First-principles data

V2NiCu [P4/mmm] | r2SCAN+SOC | volume 11.9 Å³ per atom
ordered RbTa0.5Nb0.5O3 [R3m] | r²SCAN | elastic constant C11 227.8 GPa | elastic constant C12 77.13 GPa | elastic constant C13 40.41 GPa | elastic constant C33 231.5 GPa | elastic constant C44 25.52 GPa
ordered Mg0.25Cd0.5Zn0.25O [Pm] | MACE-MPA-0 (machine-learned potential) | volume 14.5 Å³ per atom
AgNa2RbSSe [Imm2], lattice fixed to that of RbKNa2SeS | r²SCAN | mean distance to the nearest neighbour 2.760 Å | mean distance from the Ag site to its 9 nearest neighbours 3.587 Å